DFT results

We ran r²SCAN on MgTi2O2(PO4)2 (P21/c) and found that its electron occupation of the 3d subshell per titanium atom is 2.0, its centre of gravity of the occupied Ti 3d states with respect to the top of the valence band is -3.01 eV, its electron occupation of the 3p subshell per phosphorus atom is 1.0, its centre of gravity of the occupied P 3p states with respect to the top of the valence band is -5.27 eV, its electron occupation of the 2p subshell per oxygen atom is 5.0 and its centre of gravity of the occupied O 2p states with respect to the top of the valence band is -2.66 eV.

When Cu<sub>3</sub>CoO<sub>6</sub> (Cmmm) is calculated with r2SCAN+U, the V<sub>zz</sub> at the Co nucleus is 7.70 ×10²¹ V/m², the EFG asymmetry parameter η at the Co site is 0.56, the Co quadrupolar coupling magnitude is 78.2 MHz and the frequency of the uppermost Co NQR line is 16.2 MHz.